perovskite CaTiO3 with 6 La for Ca and 6 Al for Ti in 8 formula units, one quasi-random cell, stress-free by DFT (PBEsol) (remark: not checked against measurements) -> total energy relative to the perovskite end members (0.25 CaTiO$_{3}$ + 0.75 LaAlO$_{3}$) 53.7 meV per formula unit